DFT results

According to GGA-PBEsol, CaMg2NP (space group P4/mmm, no. 123) has an elastic constant C33 of 178.2 GPa, an elastic constant C44 of 59.46 GPa, a Poisson's ratio (Hill average) of 0.174, a longitudinal speed of sound in a polycrystal of 8.084 km/s, a transverse speed of sound in a polycrystal of 5.080 km/s and an elastic Debye temperature of 656.3 K.